Computed values

AM05 predicts that Zr5SeS3 [Cm] (remark: doubtful: it includes the strain energy of another functional's geometry) has a ΔE_mix vs. I4/m Zr5Se4 and I4/m Zr5S4 of 1.129 meV atom⁻¹.